Simulation summary

## amorphous In-Ga-Zn-O (In:Ga:Zn = 2:1:1), In atom (bonded to 5 O; 3.79 Å from the defect) at interstitial H (charge -1; as a hydroxyl; nearest metals Ga at 2.4 Å, Zn at 2.6 Å, Ga at 2.6 Å, Ga at 2.6 Å and In at 2.9 Å)
LAK on r2SCAN geometries results
remark: such values missed their lab check, which had only other elements; a learned potential made the glass; the structure isn't a minimum in HSE06; metals trap two of the electrons, and in HSE06 such forms are almost never as stable as charge +1; includes a lasting rearrangement of the glass
QCC C_Q for In-115: 75 MHz

## underdense amorphous InGaZnO4 of density 5.24 g/cm³, In atom (bonded to 5 O; 3.12 Å from the defect) at an O vacancy (charge +2; the missing O was bonded to 2 In and 2 Zn; nearest metals Zn at 2.3 Å, Zn at 3.1 Å, In at 3.1 Å and In at 3.2 Å)
HSE06 on r2SCAN geometries results
remark: such values missed their lab check, which had only other elements; a learned potential made the glass
QCC C_Q for In-115: -301 MHz

## amorphous In2O3, In atom (bonded to 5 O; 2.47 Å from the defect) at an O vacancy holding one H (charge +1; as H on metal; the missing O was bonded to 3 In; nearest metals In at 2.0 Å, In at 2.2 Å, In at 2.5 Å, In at 3.2 Å and In at 3.7 Å)
LAK on r2SCAN geometries results
remark: such values missed their lab check, which had only other elements; a learned potential made the glass
QCC C_Q for In-115: 377 MHz

## amorphous In-Ga-Zn-O (In:Ga:Zn = 3:1:1), In atom (bonded to 6 O; to 5 O without the defect; 2.80 Å from the defect) at interstitial H (charge -1; as a hydroxyl; nearest metals In at 2.7 Å, In at 2.8 Å, In at 2.9 Å, In at 3.0 Å and Zn at 3.1 Å)
HSE06 on r2SCAN geometries results
remark: such values missed their lab check, which had only other elements; a learned potential made the glass; metals trap two of the electrons, and in HSE06 such forms are almost never as stable as charge +1; includes a lasting rearrangement of the glass; the sign means little, as η is near 1
QCC C_Q for In-115: 176 MHz

## amorphous ternary oxide containing indium and gallium in a mole ratio of 1 to 1, In atom (bonded to 5 O; 3.35 Å from the defect) at an O vacancy holding two H (charge +2; as one H on metal and a hydroxyl; the missing O was bonded to 1 In and 2 Ga; nearest metals In at 2.0 Å, Ga at 2.2 Å, Ga at 2.2 Å, Ga at 3.2 Å and In at 3.3 Å)
DFT (r2SCAN) results
remark: such values missed their lab check, which had only other elements; a learned potential made the glass; the structure isn't a minimum in HSE06
QCC C_Q for In-115: -232 MHz
electric field gradient asymmetry parameter: 0.26

## amorphous In-Ga-Zn-O (In:Ga:Zn = 5:1:3), In atom (bonded to 5 O at 2.06 to 2.22 Å), defect-free, quenched sample 4
r2SCAN with semicore states results
remark: such values missed their lab check, which had only other elements; a learned potential made the glass; the sign means little, as η is near 1
QCC C_Q for In-115: 297 MHz

## amorphous In-Ga-Zn-O (In:Ga:Zn = 1:3:2), In atom (bonded to 5 O; to 6 O without the defect; 2.69 Å from the defect) at an O vacancy (charge 0; the missing O was bonded to 1 In, 1 Ga and 2 Zn; nearest metals Ga at 1.5 Å, Zn at 1.5 Å, Zn at 2.3 Å, In at 2.7 Å and Ga at 3.4 Å)
HSE06 on r2SCAN geometries results
remark: such values missed their lab check, which had only other elements; a learned potential made the glass
QCC C_Q for In-115: 325 MHz

## amorphous In-Ga-Zn-O (In:Ga:Zn = 2:2:1), In atom (bonded to 5 O; to 6 O without the defect; 3.70 Å from the defect) at interstitial H (charge +1; as a hydroxyl; nearest metals Ga at 2.4 Å, In at 2.5 Å, Ga at 2.7 Å, Ga at 2.8 Å and In at 3.2 Å)
DFT (r2SCAN) results
remark: such values missed their lab check, which had only other elements; a learned potential made the glass
QCC C_Q for In-115: -216 MHz
electric field gradient asymmetry parameter: 0.36

## amorphous In-Ga-Zn oxide (In:Ga:Zn = 4:2:3), In atom (bonded to 6 O; 3.96 Å from the defect) at an O vacancy holding one H (charge +1; as H on metal; the missing O was bonded to 1 In, 1 Ga and 1 Zn; nearest metals Ga at 1.8 Å, In at 2.1 Å, Zn at 2.4 Å, In at 3.2 Å and Zn at 3.3 Å)
DFT (r2SCAN) results
remark: such values missed their lab check, which had only other elements; a learned potential made the glass
QCC C_Q for In-115: -107 MHz
electric field gradient asymmetry parameter: 0.12

## amorphous In-Ga oxide (In:Ga = 3:1), In atom (bonded to 6 O at 2.11 to 2.43 Å), defect-free, quenched sample 1
LAK on r2SCAN geometries results
remark: such values missed their lab check, which had only other elements; a learned potential made the glass; the sign means little, as η is near 1
QCC C_Q for In-115: -185 MHz

## amorphous In-Ga-Zn oxide (In:Ga:Zn = 3:1:2), In atom (bonded to 5 O at 2.07 to 2.28 Å), defect-free, quenched sample 3
HSE06 on r2SCAN geometries results
remark: such values missed their lab check, which had only other elements; a learned potential made the glass
QCC C_Q for In-115: -165 MHz

## amorphous In-Ga-Zn-O (In:Ga:Zn = 10:1:1), In atom (bonded to 5 O; 3.39 Å from the defect) at interstitial H (charge +1; as a hydroxyl; nearest metals In at 2.5 Å, In at 2.7 Å, Ga at 2.7 Å, In at 2.8 Å and In at 2.9 Å)
HSE06 on r2SCAN geometries results
remark: such values missed their lab check, which had only other elements; a learned potential made the glass; includes a lasting rearrangement of the glass
QCC C_Q for In-115: 198 MHz

## amorphous In-Ga-Zn oxide (In:Ga:Zn = 4:1:1), In atom (bonded to 5 O; 2.56 Å from the defect) at interstitial H (charge -1; as H on metal; nearest metals In at 1.9 Å, In at 2.2 Å, In at 2.5 Å, In at 2.6 Å and Zn at 3.2 Å)
HSE06 on r2SCAN geometries results
remark: such values missed their lab check, which had only other elements; a learned potential made the glass; usually not the lowest form at this charge; includes a lasting rearrangement of the glass; the sign means little, as η is near 1
QCC C_Q for In-115: -278 MHz

## amorphous ternary oxide containing indium and zinc in a mole ratio of 5 to 1, In atom (bonded to 6 O; 2.91 Å from the defect) at interstitial H (charge -1; as a hydroxyl; nearest metals Zn at 2.5 Å, In at 2.6 Å, In at 2.8 Å, In at 2.9 Å and In at 2.9 Å)
HSE06 on r2SCAN geometries results
remark: such values missed their lab check, which had only other elements; a learned potential made the glass; it may ionize in a larger cell; metals trap two of the electrons, and in HSE06 such forms are almost never as stable as charge +1; includes a lasting rearrangement of the glass
QCC C_Q for In-115: -180 MHz

## amorphous In-Ga-Zn-O (In:Ga:Zn = 1:3:6), In atom (bonded to 6 O; 3.78 Å from the defect) at an O vacancy (charge 0; the missing O was bonded to 1 Ga and 3 Zn; nearest metals Zn at 1.5 Å, Zn at 1.6 Å, Zn at 1.9 Å, Ga at 2.6 Å and Zn at 3.1 Å)
HSE06 on r2SCAN geometries results
remark: such values missed their lab check, which had only other elements; a learned potential made the glass; includes a lasting rearrangement of the glass
QCC C_Q for In-115: -134 MHz